Compound, System, Method, Result
an isolated pair of neutral As and Y atoms, lowest electronic state found, scalar-relativistic r2SCAN, HOMO eigenvalue at an interatomic distance of 0.3 Å -4.36 eV; HOMO eigenvalue at an interatomic distance of 0.35 Å -3.04 eV; HOMO eigenvalue at an interatomic distance of 0.4 Å -3.40 eV; HOMO eigenvalue at an interatomic distance of 0.45 Å -4.40 eV; HOMO eigenvalue at an interatomic distance of 0.5 Å -4.93 eV; HOMO eigenvalue at an interatomic distance of 0.6 Å -4.18 eV
an isolated pair of neutral Sn and Ta atoms, lowest electronic state found, scalar-relativistic r2SCAN, HOMO eigenvalue at an interatomic distance of 0.4 Å -4.96 eV; HOMO eigenvalue at an interatomic distance of 0.45 Å -4.82 eV; HOMO eigenvalue at an interatomic distance of 0.5 Å -4.60 eV; HOMO eigenvalue at an interatomic distance of 0.6 Å -4.90 eV; HOMO eigenvalue at an interatomic distance of 0.7 Å -4.59 eV; HOMO eigenvalue at an interatomic distance of 0.8 Å -4.49 eV
neutral Sc atom interacting with a neutral I atom in vacuum, lowest electronic state identified, scalar-relativistic r2SCAN, HOMO eigenvalue at an interatomic distance of 0.25 Å -4.32 eV; HOMO eigenvalue at an interatomic distance of 0.3 Å -5.38 eV; HOMO eigenvalue at an interatomic distance of 0.35 Å -4.85 eV; HOMO eigenvalue at an interatomic distance of 0.4 Å -4.79 eV; HOMO eigenvalue at an interatomic distance of 0.45 Å -4.72 eV; HOMO eigenvalue at an interatomic distance of 0.5 Å -5.17 eV
neutral Sb atom interacting with a neutral W atom in vacuum, lowest electronic state identified, scalar-relativistic r2SCAN, HOMO eigenvalue at an interatomic distance of 0.4 Å -5.40 eV; HOMO eigenvalue at an interatomic distance of 0.45 Å -4.14 eV; HOMO eigenvalue at an interatomic distance of 0.5 Å -4.54 eV; HOMO eigenvalue at an interatomic distance of 0.6 Å -5.52 eV; HOMO eigenvalue at an interatomic distance of 0.7 Å -5.14 eV; HOMO eigenvalue at an interatomic distance of 0.8 Å -4.97 eV
neutral Ne atom interacting with a neutral Bi atom in vacuum, lowest electronic state identified, scalar-relativistic r2SCAN, HOMO eigenvalue at an interatomic distance of 0.25 Å -2.64 eV; HOMO eigenvalue at an interatomic distance of 0.3 Å -3.47 eV; HOMO eigenvalue at an interatomic distance of 0.35 Å -5.01 eV; HOMO eigenvalue at an interatomic distance of 0.4 Å -5.40 eV; HOMO eigenvalue at an interatomic distance of 0.45 Å -5.90 eV; HOMO eigenvalue at an interatomic distance of 0.5 Å -5.36 eV
an isolated pair of neutral N and Si atoms, lowest electronic state found, scalar-relativistic r2SCAN, HOMO eigenvalue at an interatomic distance of 0.4 Å -3.55 eV; HOMO eigenvalue at an interatomic distance of 0.45 Å -3.32 eV; HOMO eigenvalue at an interatomic distance of 0.5 Å -3.14 eV; HOMO eigenvalue at an interatomic distance of 0.6 Å -2.89 eV; HOMO eigenvalue at an interatomic distance of 0.7 Å -2.70 eV; HOMO eigenvalue at an interatomic distance of 0.8 Å -2.36 eV
an isolated pair of neutral Y and Bi atoms, lowest electronic state found, scalar-relativistic r2SCAN, HOMO eigenvalue at an interatomic distance of 0.35 Å -2.85 eV; HOMO eigenvalue at an interatomic distance of 0.4 Å -2.31 eV; HOMO eigenvalue at an interatomic distance of 0.45 Å -3.19 eV; HOMO eigenvalue at an interatomic distance of 0.5 Å -3.30 eV; HOMO eigenvalue at an interatomic distance of 0.6 Å -4.52 eV; HOMO eigenvalue at an interatomic distance of 0.7 Å -4.43 eV
neutral Pd atom interacting with a neutral Hf atom in vacuum, lowest electronic state identified, scalar-relativistic r2SCAN, HOMO eigenvalue at an interatomic distance of 0.8 Å -4.38 eV; HOMO eigenvalue at an interatomic distance of 0.9 Å -4.49 eV; HOMO eigenvalue at an interatomic distance of 1 Å -4.34 eV; HOMO eigenvalue at an interatomic distance of 1.1 Å -4.21 eV; HOMO eigenvalue at an interatomic distance of 1.2 Å -4.08 eV; HOMO eigenvalue at an interatomic distance of 1.3 Å -3.81 eV
neutral Ge atom interacting with a neutral Sn atom in vacuum, lowest electronic state identified, scalar-relativistic r2SCAN, HOMO eigenvalue at an interatomic distance of 2.2 Å -4.99 eV
neutral S atom interacting with a neutral Sn atom in vacuum, lowest electronic state identified, scalar-relativistic r2SCAN, HOMO eigenvalue at an interatomic distance of 0.6 Å -2.94 eV; HOMO eigenvalue at an interatomic distance of 0.7 Å -3.33 eV; HOMO eigenvalue at an interatomic distance of 0.8 Å -3.27 eV; HOMO eigenvalue at an interatomic distance of 0.9 Å -3.51 eV; HOMO eigenvalue at an interatomic distance of 1 Å -3.76 eV; HOMO eigenvalue at an interatomic distance of 1.1 Å -4.01 eV
neutral Mo atom interacting with a neutral Rh atom in vacuum, lowest electronic state identified, scalar-relativistic r2SCAN, HOMO eigenvalue at an interatomic distance of 0.7 Å -4.30 eV; HOMO eigenvalue at an interatomic distance of 0.8 Å -3.65 eV; HOMO eigenvalue at an interatomic distance of 0.9 Å -4.05 eV; HOMO eigenvalue at an interatomic distance of 1 Å -4.18 eV; HOMO eigenvalue at an interatomic distance of 1.1 Å -3.58 eV; HOMO eigenvalue at an interatomic distance of 1.2 Å -3.64 eV
neutral Ga atom interacting with a neutral As atom in vacuum, lowest electronic state identified, scalar-relativistic r2SCAN, HOMO eigenvalue at an interatomic distance of 0.25 Å -1.71 eV; HOMO eigenvalue at an interatomic distance of 0.3 Å -2.99 eV; HOMO eigenvalue at an interatomic distance of 0.35 Å -5.48 eV; HOMO eigenvalue at an interatomic distance of 0.4 Å -4.37 eV; HOMO eigenvalue at an interatomic distance of 0.45 Å -3.76 eV; HOMO eigenvalue at an interatomic distance of 0.5 Å -2.26 eV
neutral He atom interacting with a neutral Ge atom in vacuum, lowest electronic state identified, scalar-relativistic r2SCAN, HOMO eigenvalue at an interatomic distance of 0.07 Å -6.36 eV; HOMO eigenvalue at an interatomic distance of 0.1 Å -6.29 eV; HOMO eigenvalue at an interatomic distance of 0.125 Å -6.33 eV; HOMO eigenvalue at an interatomic distance of 0.15 Å -6.42 eV; HOMO eigenvalue at an interatomic distance of 0.2 Å -6.57 eV; HOMO eigenvalue at an interatomic distance of 0.25 Å -6.63 eV
an isolated pair of neutral Sr and Os atoms, lowest electronic state found, scalar-relativistic r2SCAN, HOMO eigenvalue at an interatomic distance of 1.4 Å -4.61 eV; HOMO eigenvalue at an interatomic distance of 1.5 Å -3.92 eV; HOMO eigenvalue at an interatomic distance of 1.6 Å -3.40 eV; HOMO eigenvalue at an interatomic distance of 1.8 Å -3.47 eV; HOMO eigenvalue at an interatomic distance of 2 Å -3.51 eV; HOMO eigenvalue at an interatomic distance of 2.2 Å -3.07 eV
an isolated pair of neutral Fe and Nb atoms, lowest electronic state found, scalar-relativistic r2SCAN, HOMO eigenvalue at an interatomic distance of 0.6 Å -2.91 eV; HOMO eigenvalue at an interatomic distance of 0.7 Å -3.05 eV; HOMO eigenvalue at an interatomic distance of 0.8 Å -3.00 eV; HOMO eigenvalue at an interatomic distance of 0.9 Å -3.13 eV; HOMO eigenvalue at an interatomic distance of 1 Å -3.26 eV; HOMO eigenvalue at an interatomic distance of 1.1 Å -3.32 eV
neutral Be atom interacting with a neutral In atom in vacuum, lowest electronic state identified, scalar-relativistic r2SCAN, HOMO eigenvalue at an interatomic distance of 0.4 Å -5.14 eV; HOMO eigenvalue at an interatomic distance of 0.45 Å -5.27 eV; HOMO eigenvalue at an interatomic distance of 0.5 Å -5.40 eV; HOMO eigenvalue at an interatomic distance of 0.6 Å -4.89 eV; HOMO eigenvalue at an interatomic distance of 0.7 Å -5.93 eV; HOMO eigenvalue at an interatomic distance of 0.8 Å -5.79 eV
an isolated pair of neutral Ne and Cd atoms, lowest electronic state found, scalar-relativistic r2SCAN, HOMO eigenvalue at an interatomic distance of 3 Å -5.74 eV
neutral Na atom interacting with a neutral Hf atom in vacuum, lowest electronic state identified, scalar-relativistic r2SCAN, HOMO eigenvalue at an interatomic distance of 0.25 Å -3.71 eV; HOMO eigenvalue at an interatomic distance of 0.3 Å -3.07 eV; HOMO eigenvalue at an interatomic distance of 0.35 Å -2.94 eV; HOMO eigenvalue at an interatomic distance of 0.4 Å -2.87 eV; HOMO eigenvalue at an interatomic distance of 0.45 Å -2.83 eV; HOMO eigenvalue at an interatomic distance of 0.5 Å -2.81 eV
neutral As atom interacting with a neutral I atom in vacuum, lowest electronic state identified, scalar-relativistic r2SCAN, HOMO eigenvalue at an interatomic distance of 0.7 Å -3.19 eV; HOMO eigenvalue at an interatomic distance of 0.8 Å -3.21 eV; HOMO eigenvalue at an interatomic distance of 0.9 Å -3.25 eV; HOMO eigenvalue at an interatomic distance of 1 Å -3.37 eV; HOMO eigenvalue at an interatomic distance of 1.1 Å -3.51 eV; HOMO eigenvalue at an interatomic distance of 1.2 Å -3.64 eV
an isolated pair of neutral V and Hg atoms, lowest electronic state found, scalar-relativistic r2SCAN, HOMO eigenvalue at an interatomic distance of 0.3 Å -5.69 eV; HOMO eigenvalue at an interatomic distance of 0.35 Å -5.24 eV; HOMO eigenvalue at an interatomic distance of 0.4 Å -3.49 eV; HOMO eigenvalue at an interatomic distance of 0.45 Å -3.70 eV; HOMO eigenvalue at an interatomic distance of 0.5 Å -3.58 eV; HOMO eigenvalue at an interatomic distance of 0.6 Å -3.88 eV
an isolated pair of neutral He and Zn atoms, lowest electronic state found, scalar-relativistic r2SCAN, HOMO eigenvalue at an interatomic distance of 2 Å -5.69 eV; HOMO eigenvalue at an interatomic distance of 2.2 Å -5.85 eV; HOMO eigenvalue at an interatomic distance of 2.4 Å -5.97 eV; HOMO eigenvalue at an interatomic distance of 2.6 Å -6.06 eV; HOMO eigenvalue at an interatomic distance of 2.8 Å -6.11 eV; HOMO eigenvalue at an interatomic distance of 3 Å -6.15 eV
neutral Ba atom interacting with a neutral Au atom in vacuum, lowest electronic state identified, scalar-relativistic r2SCAN, HOMO eigenvalue at an interatomic distance of 1.5 Å -2.35 eV; HOMO eigenvalue at an interatomic distance of 1.6 Å -2.26 eV; HOMO eigenvalue at an interatomic distance of 1.8 Å -2.05 eV; HOMO eigenvalue at an interatomic distance of 2 Å -2.65 eV; HOMO eigenvalue at an interatomic distance of 2.2 Å -2.72 eV; HOMO eigenvalue at an interatomic distance of 2.4 Å -2.82 eV
neutral Cs atom interacting with a neutral Ir atom in vacuum, lowest electronic state identified, scalar-relativistic r2SCAN, HOMO eigenvalue at an interatomic distance of 0.4 Å -4.27 eV; HOMO eigenvalue at an interatomic distance of 0.45 Å -3.45 eV; HOMO eigenvalue at an interatomic distance of 0.5 Å -3.08 eV; HOMO eigenvalue at an interatomic distance of 0.6 Å -3.24 eV; HOMO eigenvalue at an interatomic distance of 0.7 Å -3.37 eV; HOMO eigenvalue at an interatomic distance of 0.8 Å -2.20 eV
neutral V atom interacting with a neutral Au atom in vacuum, lowest electronic state identified, scalar-relativistic r2SCAN, HOMO eigenvalue at an interatomic distance of 0.3 Å -5.67 eV; HOMO eigenvalue at an interatomic distance of 0.35 Å -5.55 eV; HOMO eigenvalue at an interatomic distance of 0.4 Å -3.51 eV; HOMO eigenvalue at an interatomic distance of 0.45 Å -3.37 eV; HOMO eigenvalue at an interatomic distance of 0.5 Å -3.40 eV; HOMO eigenvalue at an interatomic distance of 0.6 Å -3.99 eV